Simulation summary

rev-vdW-DF2//r2SCAN+rVV10 predicts that the reaction HCl(g) → HCl(surface, split or whole) on bare buckled-dimer Ge(100), p(2×2) cell, following HCl adsorption to 6.3 × 10¹⁴ molecules cm⁻² (1.28 nm² slab cell) (remark: r2SCAN+rVV10 missed its lab check on metals; a rebuilt layer, which a real surface needn't reach) has a mean reaction energy (from zero up to this coverage) of -0.95 eV and a mean reaction energy (from 4.7 per nm² up to this coverage) of -0.20 eV.
HSE06//r2SCAN+rVV10 predicts that the reaction OH(surface) + 1/2 Cl2(g) → Cl(surface) + 1/2 O2(g) + 1/2 H2(g) on β-Si3N4(0001) (6.0 OH/nm², 6.0 NH/nm²) after Cl substitution of 0.7 OH/nm² (1.50 nm² slab cell) (remark: not checked against measurements; the starting surface has a lower form) has a mean reaction energy (from zero up to this coverage) of 1.96 eV.